Crystal & Symmetry & System & Theory & Remark & Result \\
\hline
CaCo₂Si₂N & I4/mmm & - & PBEsol & - & DOS within ~0.2 eV of E_F 0.601 states/eV per atom; VRH shear modulus G 57.97 GPa; Hill-averaged Young's modulus 154.7 GPa; second-order elastic constant C11 180.7 GPa; second-order elastic constant C12 130.4 GPa; second-order elastic constant C13 122.4 GPa \\
PtNi₂ & - & slab cut parallel to the (010) plane, about 11 Å thick, with Co for the outermost Ni & r²SCAN & - & net magnetization 0.90 μ_B/atom \\
YAgCuIn & F-43m & (110) surface, 9.5 Å film & WC & - & workfunction 3.42 eV \\
Pd3AgZn & C2/m & - & PBEsol & without LO-TO splitting & top zone-centre optical mode 228 1/cm \\